* amorphous mixed oxide of indium, gallium and zinc in the atomic proportions 1:3:2, Ga atom (with a share of the trapped electrons; neighbours O at 1.84, 1.95 and 2.05 Å; nearest metal Zn at 2.45 Å; 1.38 Å from the defect) at an O vacancy (charge 0; the missing O was bonded to 1 Ga and 3 Zn; nearest metals Zn at 1.2 Å, Ga at 1.4 Å, Zn at 3.0 Å, Zn at 3.2 Å and Ga at 3.2 Å): LAK on r²SCAN geometries (remark: such values missed their lab check; a learned potential made the glass; includes a lasting rearrangement of the glass) quadrupole interaction constant C_Q of the ⁷¹Ga nucleus -31.0 MHz, quadrupolar asymmetry parameter ηQ 0.44
* TiRu [Pm-3m, #221], vacancy-assisted Cr migration, substituting for Ti, as a complex with a vacant Ti site: r2SCAN meta-GGA chromium Bader net charge in the minimum-energy state 0.77 e, magnetic moment of Cr in the lowest-energy state 2.32 Bohr magnetons, defect-induced volume change upon relaxation, lowest-energy state -8.4 Å3, closest Cr-Ru contact in the lowest-energy structure 2.60 Å, closest Cr-Ti contact in the lowest-energy structure 3.02 Å
* Ge(100)-(2×1):I with one I on each dimer atom, etch step (*Ge)2(*GeI)GeI + HF(g) → (*Ge)2(*GeI)GeF + HI(g) (HF replacing I), 1.28 nm² surface cell: rev-vdW-DF2//r²SCAN+rVV10 (remark: not checked against measurements) reactant adsorption energy before reaction (negative means binding) -0.17 eV, E_rxn, isolated reactants to isolated products 0.49 eV, reaction energy to the adsorbed products, referenced to the separated reactants, excluding desorption 0.18 eV, energy of the desorbed gaseous product relative to its adsorbed state 0.31 eV
* polar orthorhombic hafnium dioxide [Pca2_1, #29], substitutional Y on the Hf site paired with a missing O atom, charge +2, spin 1/2, on the O site with 3 Hf at a mean 2.10 Å, about C1 symmetry, nucleus: O with 2 Hf at 2.11 to 2.13 Å, 1 O at 2.30 Å and 1 Y at 2.34 Å, with the most spin: DD-PBE0 on HSE06 geometries (remark: the electron may be partly the host's own) ¹⁷O isotropic hyperfine coupling constant -51.9 MHz, axial component of the ¹⁷O hyperfine tensor, (A∥ − A_iso)/2 -89.3 MHz, ¹⁷O quadrupole coupling constant -9.33 MHz, Voronoi spin population of the atom 0.567 electrons
* Sb-doped MgZnO2 (Pmc2₁), 6.25% Sb_Mg, 1.3×10²¹ cm⁻³, ordered alloy, periodic array of neutral dopants, at the undoped r2SCAN lattice, site symmetry m: r2SCAN meta-GGA (remark: the same calculation in HSE06 missed its lab check; another form is close in energy, and other methods may prefer it) Δm*_opt/m*_opt due to SOC (rigid-band undoped host, same electron count) 0.0 %
* aluminium nitride (AlN), substitutional Si on the Al site paired with a N interstitial, q = -1, S = 1/2, approximately C1 symmetry: PBEsol on HSE06 geometries (remark: this charge is never the stable one) N↑ − N↓ summed over all Al atoms 0.32 electrons, N↑ − N↓ summed over all N atoms 0.40 electrons, N↑ − N↓ summed over all Si atoms 0.28 electrons
* amorphous In-Zn oxide (In:Zn = 1:5), O atom (bonded to 4 Zn; 3.35 Å from the defect) at an O vacancy (charge 0; the missing O was bonded to 1 In and 3 Zn; nearest metals Zn at 1.7 Å, Zn at 1.9 Å, Zn at 2.0 Å, In at 2.6 Å and Zn at 3.1 Å): LAK on r²SCAN geometries (remark: such values missed their lab check; a learned potential made the glass; it may ionize in a larger cell) ¹⁷O quadrupole coupling constant (C_Q) -2.25 MHz
* slab of Si(110) whose top-layer atoms are each capped with one H, etch step (*Si)(*SiH)2SiI + I2(g) → (*Si)(*SiH)SiI2 + *SiHI (I2 breaking the Si-Si chain bond), 1.25 nm² surface cell: r²SCAN+rVV10 (remark: this method missed its lab check on barriers; a lower path may exist) activation energy from the adsorbed state 2.50 eV, ΔE‡ measured from the separated reactants 2.07 eV, energy barrier for the reverse reaction 0.58 eV
* amorphous indium zinc oxide with an atomic In:Zn ratio of 1:3, Zn atom (bonded to 4 O; 2.49 Å from the defect) at interstitial H (charge +1; as a hydroxyl; nearest metals Zn at 2.3 Å, Zn at 2.5 Å, Zn at 2.5 Å, Zn at 2.5 Å and In at 2.6 Å): HSE06 on r²SCAN geometries (remark: such values missed their lab check; a learned potential made the glass) ⁶⁷Zn quadrupole coupling constant (C_Q) -16.0 MHz
* aqueous HF + H3PO4 etch step that breaks the Si-O bond of the SiO2 model cluster Si(OH)F2-OSi(OH)3, with 3 extra water molecules treated explicitly, 1 mol L⁻¹ preassembled etchant, via an associative pathway: ωB97M-V/SMD//B3LYP-D4 (remark: this method missed its lab check) Gibbs free energy of the reactant complex relative to the separated reactants at 25 °C 14.8 kJ mol⁻¹, ΔG at 25 °C from the separated reactants to the first transition state (Si–F bond formation with hydrogen transfer) 35.0 kJ mol⁻¹, Gibbs free energy of the first intermediate (adduct) relative to the separated reactants at 25 °C 2.3 kJ mol⁻¹, ΔG of the second intermediate vs. separated reactants (adduct, 25 °C) 37.3 kJ mol⁻¹, Gibbs free energy of TS3 (Si-O bond cleavage) relative to the separated reactants at 25 °C 37.4 kJ mol⁻¹, ΔGPC relative to isolated reactants (T = 25 °C) 30.7 kJ mol⁻¹
* (Mg, Ge) co-doped layered hexagonal AlN with 16.7% Mg and 16.7% Ge on the cation sites, layers held flat, zero stress, one Al32Mg8Ge8N48 special quasirandom structure (SQS): DFT (PBEsol) (remark: not checked against measurements) total energy difference with respect to the wurtzite phase 217.2 meV per formula unit
* Co(0001) (clean surface), ordered monolayer of the thiol C6H5F9S (R-SH → RS* + ½ H2, R = 1H,1H,2H,2H-perfluorohexyl), areal density 3.81 nm⁻², 2-molecule supercell: rev-vdW-DF2 (remark: this kind of calculation missed its lab check; such changes were mostly too negative) work function change upon coating 0.34 eV
* (0001) face of beta-Si3N4 carrying 6.0 OH and 6.0 NH groups per square nanometer, etch step (*N)SiF3 + HF(g) → *NH + SiF4(g) (HF breaking the last Si-N back bond, with a neighbouring group of the surface as the proton's relay; once the site has reacted with 2 HF), 1.50 nm² surface cell: RPBE//r²SCAN+rVV10 (remark: not checked against measurements; a better way to the gas may need less; the surface is metastable, as it has a lower form) energy required to desorb the volatile reaction product -0.14 eV
* amorphous gallium zinc oxide with an atomic Ga:Zn ratio of 1:1, O atom (bonded to 2 Ga and 1 Zn; to 3 Ga without the defect; 3.99 Å from the defect) at interstitial H (charge -1; as a hydroxyl; nearest metals Zn at 2.2 Å, Zn at 2.3 Å, Zn at 2.4 Å, Zn at 2.5 Å and Zn at 2.8 Å): HSE06 on r²SCAN geometries (remark: such values missed their lab check; a learned potential made the glass; metals trap two of the electrons; includes a lasting rearrangement of the glass) ¹⁷O quadrupole coupling constant (C_Q) -4.56 MHz
* Ga substituted at the W position in non-crystalline WSi2, mean across local environments, one per site: r2SCAN meta-GGA (remark: not checked against measurements; a learned potential made the glass; some hops differ from the host atom's; only 2 sites gave a value; sites were chosen for an easy hop of the host's atom) binding energy with an adjacent tungsten vacancy, positive when binding is favorable 0.40 eV, vacancy-hop activation energy relative to W self-diffusion (migration barrier difference minus binding energy) -1.50 eV
* reaction Rh(EtCp)(cod)* → Rh(cyclo[C(CHCH3)CHCHCHCH])(cod)* + H* on Rh(211), cod: 1,5-cyclooctadiene: harmonic transition-state theory on r²SCAN+rVV10//rev-vdW-DF2 (remark: the same calculation in rev-vdW-DF2 missed its lab check on barriers; a bond is so stretched that an adsorbate may be little more than its pieces; an adsorbate's ring lies on the surface, and has nearly left its metal; the slab's lower magnetic state isn't used) 300 °C reverse rate constant per site at unit coverages, log10(k/s⁻¹) -3.3